Task: estimate the r2SCAN on HSE06 geometries result for the complex formed by a C monovacancy and C-site B in β-SiC (3C polytype, charge 0, spin 1/2, about Cs symmetry, nucleus: C with 4 Si at 1.86 to 1.90 Å, 4.83 Å from the atom with the most spin, mean of 2 alike) (remark: in a test radical the isotropic part was over 25% off the all-electron value).
Answer: isotropic ¹³C hyperfine coupling a 23.3 MHz and axial ¹³C hyperfine coupling b (A∥ = a + 2b) 3.47 MHz

Q: What does DD-PBE0 on HSE06 geometries give for the complex formed by a Si substitutional and a Mg substitutional in C (space group Fd-3m) (charge -1, spin 1/2, about Cs symmetry, nucleus: C with 4 C at 1.52 to 1.55 Å, 4.33 Å from the atom with the most spin)?
A: The isotropic ¹³C hyperfine coupling a is 18.6 MHz, the axial ¹³C hyperfine coupling b (A∥ = a + 2b) is 1.14 MHz and the net spin on the atom (in its Voronoi cell) is 0.012 electrons.